Calculated properties

RPBE predicts that LaSbO4 (Cmc21) has a theoretical smallest direct gap of 2.428 eV.

DFT (PBE) gives ordered Hg0.5Zn0.5S (#156) (biaxially strained by +1% in the (11-20) plane) a theoretical smallest direct gap of 0.422 eV.

DFT (PBEsol) gives MgCd3Zn3Se7 (#160) a theoretical smallest direct gap of 0.764 eV.

r2SCAN meta-GGA gives GaAs (#166) a theoretical smallest direct gap of 0.844 eV. As measured, GaAs (F-43m) has a band gap of 1.42 eV (298 K, direct).